Within DFT-r2SCAN, trigonal Li₂LuON [P3m1, #156] is found to have a net magnetic moment μ of 0.00 μ_B/atom. Within PET-MAD, harmonic, on a structure that the potential relaxed and DFT didn't, hexagonal intermetallic YAg₃Ga₂ [P6/mmm, #191] (element: Y) is found to have a lowest Γ-point optical phonon frequency from a machine-learned potential (negative if imaginary) of 9 cm^-1, a highest zone-centre mode wavenumber from an ML force field neglecting LO/TO splitting of 227 cm^-1, a MLIP-predicted frequency of the softest cell-doubling mode (negative for an unstable mode) of -15 cm^-1, a largest imaginary phonon frequency from a machine-learning potential (given as negative, 0 if none) of -15 cm^-1 and a maximum phonon frequency (machine-learning potential) of 254 cm^-1. Within DFT-r2SCAN, cassiterite (SnO₂) is found to have a conduction-band effective mass of 0.23 mₑ. In the lab, SnO2 (P42/mnm) shows an electron mass of 0.24 m_e (rutile). Within DFT-r2SCAN, hexagonal yttrium scandium germanide (Y₃Sc₂Ge₃) [P6₃/mcm, #193] is found to have a heat of formation of -0.92 eV/atom. Within GW (G0W0 from r2SCAN), trigonal Sc₃SbO₆ [P-3, #147] is found to have a calculated E_g of 5.19 eV. Within optB86b-vdW, Ba2AlSi3 [Imm2] is found to have a calculated density of 4.13 g/cm^3 and a density of states at the Fermi level of 0.48 per eV per atom. Within r2SCAN, an upper bound, tetragonal aluminum tin fluoride (AlSnF₅) [P4, #75] is found to have a polar well depth of 69.1 meV per atom and a polarisation reversal barrier of 69.1 meV per atom. Within r2SCAN+rVV10, hexagonal lithium strontium arsenide (LiSrAs) [P6₃/mmc, #194] is found to have an effective hole mass m_h* along the direction of largest mass of 0.597 mₑ, an energy separation between the highest and second-highest valence bands at the VBM k-point of 0.01 eV and a limited DOS effective mass of electrons of 1.32 mₑ. Within DFT-PBE, tetragonal cerium titanium silicide (CeTi₂Si₂) [I4/mmm, #139] is found to have a heat of formation of -0.68 eV/atom. orthorhombic potassium oxide (K₂O₂) [Cmce, #64] was studied in DFT-HSE06, where its low-frequency dielectric constant equals 5.9. Within DFT-r2SCAN, rhombohedral NaBO₂ [R-3c, #167] is found to have a low-frequency dielectric constant of 6.8. Within linear response in PBEsol, Ti₂SiC MAX phase is found to have an electron-phonon coupling constant λ of 0.30. WO2F [P4/mmm] (no spin) was studied in r2SCAN+rVV10, where its heat of formation equals -2.35 eV/atom. Within Boltzmann equation in r2SCAN, trigonal RuAs₂O₆ [P-31m, #162] (temperature: 300) is found to have a κ_l,avg at T = 300 K (r²SCAN) of 32.9 W m-1 K-1, a lowest directional κ_L at 300 K (r2SCAN, phonon BTE) of 28.38 W m-1 K-1, a ratio of maximum to minimum directional lattice thermal conductivity at 300 K from the Boltzmann transport equation with the r2SCAN functional of 1.24, a r2SCAN BTE mode-averaged phonon linewidth normalized by frequency at 300 K of 0.6 % and a proportion of κ_L due to wave-like phonon tunnelling at 300 K (Boltzmann equation, r2SCAN) of 1 %. monoclinic lithium tin oxide (Li₂SnO₂) [P2₁/m, #11] was studied in optB86b-vdW, where its average volume per atom equals 13.8 A^3/atom. Within HSE06+D3, hexagonal tungsten telluride (WTe₂) [P6₃/mmc, #194] is found to have a calculated E_g of 0.98 eV. As measured, WTe2 (1T', 6-layer polytype) has a band gap of 0.06 eV (quantum spin Hall monolayer on bilayer graphene/6H-SiC, ARPES).